At the r2SCAN+rVV10 shifted to the HSE06 gap level, monoclinic Cl$_2$Pb$_3$S$_2$ in C2/m, No. 12 shows a principal refractive index at 589 nm (12° from a) of 2.41, an index of refraction along b at a wavelength of 589 nm of 2.56 and a 589 nm refractive index for polarization 30° off the c-axis of 2.83.